With r²SCAN+rVV10, we obtain for a neutral vacant Ag site in tetragonal Ag₂PbMgS₄ (I-4) (Ag-rich) an E_form of 1.18 eV. Calculations on monoclinic RbZn₃GaS₅ (C2/c) with DFT (r2SCAN) yield a net magnetic moment μ of 0.00 μ_B/atom. Calculations on ZnBe4PoTe4 (R3m) with r²SCAN+rVV10 yield a mass density of 5.67 g cm⁻³, a ΔE vs. competing phases of 41 meV per atom and an energy of cohesion of 3.35 eV/atom. Calculations on monoclinic AlB₃O₆ (P2₁/c) with r²SCAN+rVV10 yield an E_form of -2.74 eV/atom.